{"compound": "BaBi2O4", "space_group": "C2/m, monoclinic", "system": "isolated sheet, 2 layers thick", "method": "r2SCAN+D3(BJ)", "electron affinity χ [eV]": 1.69}
{"compound": "Ni4Al", "space_group": "Imma, orthorhombic", "method": "MACE-MPA-0 (machine-learned potential)", "cell volume per atom [A^3/atom]": 11.3}
{"compound": "MgCu2P2O8", "space_group": "P1, triclinic", "system": "neutral P(i) center, 26-atom supercell, referenced to the pure elements", "method": "r2SCAN+D4", "remark": "doubtful: it includes the strain energy of another functional's geometry", "defect formation enthalpy ΔHf [eV]": 2.68}
{"compound": "Ti3Nb2Ru5", "space_group": "P2/m, monoclinic", "method": "optB88-vdW", "DOS near EF (about ±0.2 eV) [states/eV per atom]": 0.753}
{"compound": "rhombohedral CrI3", "system": "isolated sheet, 1-layer", "method": "HISS", "net spin moment [μ_B/atom]": 0.75}
{"compound": "In3AgGa4S8", "space_group": "P4/m, tetragonal", "method": "DFT (PBEsol)", "cell volume per atom [A^3/atom]": 21.6}
{"compound": "Cu2ZnSnO4", "space_group": "C2/m", "system": "Cd substituting for Zn, 1 in 4", "method": "hybrid DFT (HSE06)", "calculated widest gap in the density of states around EF [eV]": 1.735, "calculated energy separation between the highest filled and lowest empty states [eV]": 1.735}
{"compound": "Mg12PSe11", "space_group": "R3m, rhombohedral", "method": "HLE17", "calculated widest gap in the density of states around EF [eV]": 2.811, "calculated energy separation between the highest filled and lowest empty states [eV]": 0.000}